## zinc blende AlN doped with Ge on 18.8% of cation sites, charge-compensated by cation vacancies on 6.25% of cation sites, 0 GPa, Al36Ge9N48 quasirandom supercell, single configuration
HSE06 on r²SCAN+rVV10 geometries results
remark: not checked against measurements
VBO vs. wurtzite phase, anion-site alignment: 0.31 eV
ΔCBM vs. wurtzite, anion alignment: -0.59 eV

## Al0.67Sc0.33N:Mg,Hf (8.33 and 8.33 cat%, respectively), layered hexagonal structure with the layers fixed flat, 0 GPa, Al24Sc16Hf4Mg4N48 quasirandom supercell, single configuration
HSE06 on r²SCAN+rVV10 geometries results
remark: not checked against measurements
VBO vs. wurtzite phase, anion-site alignment: 0.81 eV
ΔCBM vs. wurtzite, anion alignment: -0.48 eV

## layered hexagonal AlN doped with 2.08 cat% B, held flat, 0 GPa, Al47BN48 quasirandom supercell, single configuration
HSE06 on r²SCAN+rVV10 geometries results
remark: not checked against measurements
VBO vs. wurtzite phase, anion-site alignment: 1.27 eV
ΔCBM vs. wurtzite, anion alignment: 0.15 eV

## zinc blende AlN doped with 45.8% Sc on the cation sites, 0 GPa, Al26Sc22N48 quasirandom supercell, single configuration
HSE06 on r²SCAN+rVV10 geometries results
remark: not checked against measurements
VBO vs. wurtzite phase, anion-site alignment: -0.33 eV
ΔCBM vs. wurtzite, anion alignment: -0.54 eV

## titanium-doped, cation-deficient Zn0.67Mg0.33O, hexagonal BN-like polymorph with planarity enforced, 2.08% dopant and 2.08% compensating vacancies on cation sites, 0 GPa, Zn30Mg16TiO48 quasirandom supercell, single configuration
HSE06 on r²SCAN+rVV10 geometries results
remark: not checked against measurements
VBO vs. wurtzite phase, anion-site alignment: -0.01 eV
ΔCBM vs. wurtzite, anion alignment: 0.12 eV

## zinc blende Al0.83Sc0.17N doped with 4.17% Lu on the cation sites, 0 GPa, Al38Sc8Lu2N48 quasirandom supercell, single configuration
HSE06 on r²SCAN+rVV10 geometries results
remark: not checked against measurements
VBO vs. wurtzite phase, anion-site alignment: -0.01 eV
ΔCBM vs. wurtzite, anion alignment: -1.01 eV

## zinc blende Zn0.67Mg0.33O with Y on 4.17% of the cation sites and compensating vacancies on 2.08% of the cation sites, stress-free, one quasi-random Zn29Mg16Y2O48 cell
HSE06 on r²SCAN+rVV10 geometries results
remark: not checked against measurements
VBO vs. wurtzite phase, anion-site alignment: -0.04 eV
ΔCBM vs. wurtzite, anion alignment: -0.13 eV

## magnesium and vanadium co-doped AlN, rocksalt phase, at 33.3% and 16.7% of the cation sites, respectively, 0 GPa, Al24Mg16V8N48 quasirandom supercell, single configuration
HSE06 on r²SCAN+rVV10 geometries results
remark: not checked against measurements
VBO vs. wurtzite phase, anion-site alignment: -0.27 eV
ΔCBM vs. wurtzite, anion alignment: -0.10 eV

## zincblende Al0.67Sc0.33N with 4.17% of the cations replaced by Be and 4.17% of the anions by O, 0 GPa, Al30Sc16Be2N46O2 quasirandom supercell, single configuration
HSE06 on r²SCAN+rVV10 geometries results
remark: not checked against measurements
VBO vs. wurtzite phase, anion-site alignment: -0.20 eV
ΔCBM vs. wurtzite, anion alignment: -0.74 eV

## AlN:Ca,Zr (25 and 25 cat%, respectively), layered hexagonal structure with the layers fixed flat, 0 GPa, Al24Ca12Zr12N48 quasirandom supercell, single configuration
HSE06 on r²SCAN+rVV10 geometries results
remark: not checked against measurements
VBO vs. wurtzite phase, anion-site alignment: 0.31 eV
ΔCBM vs. wurtzite, anion alignment: -0.38 eV

## rock salt GaN with Sc on 58.3% of the cation sites, stress-free, one quasi-random Sc28Ga20N48 cell
HSE06 on r²SCAN+rVV10 geometries results
remark: not checked against measurements
VBO vs. wurtzite phase, anion-site alignment: 0.43 eV
ΔCBM vs. wurtzite, anion alignment: -0.85 eV

## layered hexagonal (held flat) GaN with Lu on 4.17% of the cation sites, stress-free, one quasi-random Ga46Lu2N48 cell
HSE06 on r²SCAN+rVV10 geometries results
remark: not checked against measurements
VBO vs. wurtzite phase, anion-site alignment: 0.59 eV
ΔCBM vs. wurtzite, anion alignment: -0.03 eV

## layered hexagonal AlN (constrained planar) with 8.33% of the cations replaced by Y in complete columns along the c axis, unstrained Al44Y4N48 supercell
HSE06 on r²SCAN+rVV10 geometries results
remark: not checked against measurements
VBO vs. wurtzite phase, anion-site alignment: 1.44 eV
ΔCBM vs. wurtzite, anion alignment: 0.13 eV

## AlN:Zn,V (4.17 and 2.08 cat%, respectively), layered hexagonal structure with the layers fixed flat, 0 GPa, Al45Zn2VN48 quasirandom supercell, single configuration
HSE06 on r²SCAN+rVV10 geometries results
remark: not checked against measurements
VBO vs. wurtzite phase, anion-site alignment: 0.84 eV
ΔCBM vs. wurtzite, anion alignment: -0.15 eV

## layered hexagonal Al0.83Sc0.17N doped with 16.7 cat% Gd, held flat, 0 GPa, Al32Sc8Gd8N48 quasirandom supercell, single configuration
HSE06 on r²SCAN+rVV10 geometries results
remark: not checked against measurements; 4f levels left out
VBO vs. wurtzite phase, anion-site alignment: 1.06 eV
ΔCBM vs. wurtzite, anion alignment: -0.62 eV

## layered hexagonal (held flat) Ga0.75Sc0.25N with La on 16.7% of the cation sites, stress-free, one quasi-random Ga28Sc12La8N48 cell
HSE06 on r²SCAN+rVV10 geometries results
remark: not checked against measurements
VBO vs. wurtzite phase, anion-site alignment: 0.40 eV
ΔCBM vs. wurtzite, anion alignment: -0.15 eV

## zinc blende GaN doped with 4.17% Er on the cation sites, 0 GPa, Ga46Er2N48 quasirandom supercell, single configuration
HSE06 on r²SCAN+rVV10 geometries results
remark: not checked against measurements; 4f levels left out
VBO vs. wurtzite phase, anion-site alignment: 0.01 eV
ΔCBM vs. wurtzite, anion alignment: -0.18 eV

## zinc blende AlN with Zn on 8.33% of the cation sites and Ti on 8.33% of the cation sites, stress-free, one quasi-random Al40Zn4Ti4N48 cell
HSE06 on r²SCAN+rVV10 geometries results
remark: not checked against measurements
VBO vs. wurtzite phase, anion-site alignment: 0.29 eV
ΔCBM vs. wurtzite, anion alignment: 0.08 eV

## zinc blende GaN co-doped with 16.7% Ca and 16.7% Hf on the cation sites, 0 GPa, Ga32Ca8Hf8N48 quasirandom supercell, single configuration
HSE06 on r²SCAN+rVV10 geometries results
remark: not checked against measurements
VBO vs. wurtzite phase, anion-site alignment: -0.22 eV
ΔCBM vs. wurtzite, anion alignment: -0.09 eV

## GaN:Li,Zr (2.08 and 4.17 cat%, respectively), layered hexagonal structure with the layers fixed flat, 0 GPa, Ga45Zr2LiN48 quasirandom supercell, single configuration
HSE06 on r²SCAN+rVV10 geometries results
remark: not checked against measurements
VBO vs. wurtzite phase, anion-site alignment: 0.18 eV
ΔCBM vs. wurtzite, anion alignment: -0.01 eV

## Sb-substituted GaN in the rocksalt structure (Sb cation-site fraction 8.33%), 0 GPa, Ga44Sb4N48 quasirandom supercell, single configuration
HSE06 on r²SCAN+rVV10 geometries results
remark: not checked against measurements
VBO vs. wurtzite phase, anion-site alignment: 0.29 eV
ΔCBM vs. wurtzite, anion alignment: -0.85 eV

## zincblende Al0.75Sc0.25N with 2.08% of the cations replaced by Zn and 2.08% of the anions by O, 0 GPa, Al35Sc12ZnN47O quasirandom supercell, single configuration
HSE06 on r²SCAN+rVV10 geometries results
remark: not checked against measurements
VBO vs. wurtzite phase, anion-site alignment: -0.06 eV
ΔCBM vs. wurtzite, anion alignment: -0.80 eV

## zinc blende Al0.67Sc0.33N doped with 12.5% Lu on the cation sites, 0 GPa, Al26Sc16Lu6N48 quasirandom supercell, single configuration
HSE06 on r²SCAN+rVV10 geometries results
remark: not checked against measurements
VBO vs. wurtzite phase, anion-site alignment: -0.17 eV
ΔCBM vs. wurtzite, anion alignment: -0.73 eV

## layered hexagonal AlN (constrained planar) with 16.7% of the cations replaced by In in complete columns along the c axis, unstrained Al40In8N48 supercell
HSE06 on r²SCAN+rVV10 geometries results
remark: not checked against measurements
VBO vs. wurtzite phase, anion-site alignment: 1.17 eV
ΔCBM vs. wurtzite, anion alignment: 0.23 eV